First-principles data

Calculations on stannite ZnCu₂SiTe₄ in I4̄2m (temperature: 300) with DFT (r2SCAN) yield a phonon thermal conductivity along the c axis at 300 K from r2SCAN Boltzmann transport calculations of 7.33 W/m·K. With r2SCAN+rVV10, we obtain for the (110) face of NdNaBr₄ in P1̄ a surface formation energy of 0.28 J m-2. With hybrid DFT (HSE06), we obtain for calcium metavanadate in C2/m a largest principal value of the lattice thermal conductivity tensor at 300 K (HSE06, phonon BTE) of 5.83 W/m·K. With DFT (r2SCAN), we obtain for Y2Al2Ge3 in C2/m a median-to-maximum ratio of the plasma frequencies along the three principal axes of 0.86, a solar absorptance of a flat surface of 51 %, a visible light transmission (VLT) at 200 nm film thickness of 0.00 %, a plasmonic figure of merit −ε′/ε″ at 555 nm of 0.00, a reflectivity R(λ = 555 nm) of 48 % and a reflectivity difference ΔR between polarisations at λ = 555 nm of 6 points. With r2SCAN+rVV10, we obtain for ZnSnAsP in Cc a calculated density of 5.10 g/cm3, a formation energy ΔEcp relative to the most competing phases of 2 meV/atom and a crystal binding energy relative to isolated atoms of 3.19 eV atom⁻¹. Calculations on CdMgS₂ in I4̄2d with HSEsol yield an average volume per atom of 23.4 Å³ per atom. With perturbation theory (r2SCAN), we obtain for LiVO3 in R-3 an ε∞ used in AMSET of 5.0. With DFT-PBEsol, we obtain for CoSc₂GeSi in C2/m an average volume per atom of 16.0 Å³ per atom.